Simulation summary

Formula  Symmetry  expt.  Functional  Remark  Result
Sb2S3  #166  Sb2S3 (amorphous, orange): formation enthalpy = -36 kcal/mol (298 K)  r2SCAN+rVV10  -  E_f -0.24 eV/atom
BN  P63/mmc  -  r2SCAN+rVV10  no self-trapped carrier was found  self-trapping energy EST of a hole 0.00 eV